DFT results

At the PET-OMat-S (machine-learned potential) level, TiRhCoSn (F-43m) (remark: not the ground state) shows a bulk modulus of 169 GPa.
According to PBEsol, a neutral Pt-on-Pd antisite defect (PtPd) in CaPt$_{3}$PdB (P6/mmm) (36-atom cell, μ$_{i}$ = μ$_{i}$(pure element)) has a formation energy of 0.00 eV.
At the BLYP level, the (100) surface of Y2AuSi2 (P4/mbm) (10.2 Å film) shows a work function of 2.83 eV.
According to PBEsol, a substitutional Sr impurity at the La site (SrLa) in Cs$_{2}$LaLuS$_{4}$ (P-3m1) (site fraction 1/4) (remark: doubtful) has a net spin moment of the cell of 0.230 μB and a largest spin moment on one atom of 0.016 μB.
According to HISS, Fe$_{3}$Ni (R-3m) has a density of states within about 0.2 eV of the Fermi level of 0.245 states/eV per atom, a spin polarisation near the Fermi level of -14.65 % and a largest spin moment on one atom of 3.067 μB.
At the r2SCAN level, TaSn$_{3}$Se$_{8}$ (P-3m1) shows a density of states within about 0.4 eV of the Fermi level of 0.203 states/eV per atom.
At the HSE06 level, the (001) facet of Ti$_{3}$Ga$_{2}$N (P4$_{1}$32) (5.1 Å thick film) shows a computed band gap of 0.00 eV.
According to r2SCAN, the (11-20) surface of InVSe2 (P-6m2) (4.9 Å film) has a surface energy of 0.72 J/m2.
At the PBEsol level, Sc3Se2S2 (C2/m) shows a density of states within about 0.2 eV of the Fermi level of 0.280 states/eV per atom.
At the r2SCAN level, a neutral Cs monovacancy (VCs) (site 1 of 2) in Cs$_{4}$CdNi$_{3}$F$_{12}$ (R-3m) (simulation box of 40 atoms) shows a mean outward shift of the defect site's first shell of neighbours of 0.015 Å and a largest shift of a host atom of 0.230 Å.
According to r2SCAN, a neutral As monovacancy (VAs) (8-fold site) in Ba$_{2}$La$_{4}$As$_{3}$N$_{2}$ (I4/mmm) (33-atom cell, μ$_{i}$ = μ$_{i}$(pure element)) has a formation energy of 4.53 eV.
At the HSE06 level, the (010) facet of KAlTi$_{2}$O$_{6}$ (C2/c) (11.4 Å thick film) shows a mean distance to the nearest neighbour of 1.878 Å, a distance between the film's outermost nuclei of 9.690 Å and a shortest distance between two atoms of 1.757 Å.
According to HSE06+D3(BJ), AlGa3TeSeS2 (Cm) (remark: doubtful: it includes the strain energy of another functional's geometry) has an energy of mixing from Ga4TeSeS2 and Al4TeSeS2 in the Cm structure of -23.47 meV/atom.
At the r2SCAN level, L12 TmPt$_{3}$ shows a density of states within about 0.2 eV of the Fermi level of 2.444 states/eV per atom, a mean Fermi velocity of 1.338 10⁵ m/s, a spin polarisation near the Fermi level of -74.88 % and a largest spin moment on one atom of 1.778 μB.
At the r2SCAN+SOC level, a neutral Sb vacancy in CaPt7Sb2P2 (I4/mmm) (24-atom cell) (remark: doubtful: the average over energy may be far from the value at the Fermi level itself, and can even change the other way) shows a density of states within about 0.4 eV of the Fermi level of 0.353 states/eV per atom.
According to PBEsol, a neutral Ca monovacancy (VCa) in BaCaMg (I4mm) (simulation box of 27 atoms) has a density of states within about 0.4 eV of the Fermi level of 1.154 states/eV per atom.
At the r2SCAN+SOC level, the (010) facet of LaScC (Pmmn) (4.6 Å thick film) shows a density of states within about 0.2 eV of the Fermi level of 1.025 states/eV per atom.
According to SG4, the (100) surface of UBC (Cmcm) (9.0 Å film) has a work function of 3.32 eV.
At the HSE06 level, NaLi2Lu3Rh3Sb3 (Imm2) (remark: doubtful: it includes the strain energy of another functional's geometry) shows an energy of mixing from LiLuRhSb and NaLuRhSb in the F-43m structure of 5.333 meV/atom.
At the BEEF-vdW level, the (010) facet of Ba$_{5}$Ca (Amm2) (8.5 Å thick film) (remark: doubtful: it includes the strain energy of another functional's geometry) shows a surface energy of 0.37 J/m2.
At the PBEsol level, LaAuAs (P3m1) (remark: without LO-TO splitting) shows a highest zone-center phonon frequency of 193 cm-1.
At the PET-OMat-S (machine-learned potential) level, a neutral Al monovacancy (VAl) (14-fold site) in IrCuAl$_{2}$ (Cmme) (32-atom cell, μ$_{i}$ = μ$_{i}$(pure element)) shows a formation energy of 2.38 eV.
At the r2SCAN level, a neutral Pd monovacancy (v$_{Pd}$) (site 1 of 5) in ScVPd$_{14}$ (P4/mmm) (32-atom cell, μ$_{i}$ = μ$_{i}$(pure element)) shows a formation energy of 1.46 eV.
At the r2SCAN level, a neutral Ti monovacancy (VTi) in Ti$_{2}$Pt$_{9}$Zn (P4/mmm) (simulation box of 24 atoms) shows a density of states within about 0.4 eV of the Fermi level of 0.680 states/eV per atom.
According to rMS-RPBEl, a two-dimensional crystal of HfSSe (C2/c) (thickness 1 layer) (remark: doubtful) has a mean electron effective mass of 0.39 m_e.
At the HSE06 level, Be$_{2}$Cd$_{2}$Zn$_{3}$S$_{7}$ (Cm) shows a computed widest gap near the Fermi level of 3.221 eV and a computed gap between filled and empty levels of 3.221 eV.
According to HSE06, a neutral Nb-on-Mo antisite defect (NbMo) (site 2 of 5) in Nb$_{3}$Mo$_{5}$CN$_{7}$ (Pm) (32-atom cell, μ$_{i}$ = μ$_{i}$(pure element)) (remark: doubtful: it includes the strain energy of another functional's geometry) has a formation energy of -1.57 eV.
At the r2SCAN level, the (100) facet of Cs$_{3}$AuGe$_{4}$ (Pmmn) (10.7 Å thick film) shows a surface energy of 0.31 J/m2.
According to r2SCAN, the (010) facet of Pb$_{2}$HgS$_{2}$I$_{2}$ (C2/m) (6.6 Å thick film) has an ionization energy of 5.71 eV.
According to PBEsol, the (100) facet of EuZn$_{2}$Sn$_{2}$ (P4/nmm) (6.8 Å thick film) has a net magnetic moment of 1.38 μB/atom.
According to MACE-MPA-0 (machine-learned potential), a neutral Ag-on-Si antisite in La2AgSi2 (P4/mbm) (30-atom cell, from the pure elements) has a formation energy of 1.16 eV.
According to HSEsol, a (100) thin film of CaSn$_{4}$Se$_{6}$ (≈9-Å-thick layer with the outermost Se substituted by S, indices in the ordered crystal's lattice basis) has a density of states within about 0.2 eV of the Fermi level of 0.377 states/eV per atom.